Calculated properties

* In3AlSb4 (P-1), neutral Sb vacancy (next to 2 Al and 4 In), 32-atom cell: r2SCAN+SOC density of states within about 0.4 eV of the Fermi level 0.460 states/eV per atom
* CaF2-type NiSi2, Bi_Ni, substitution level 1/16: hybrid DFT (HSE06) density of states within about 0.4 eV of the Fermi level 0.248 states/eV per atom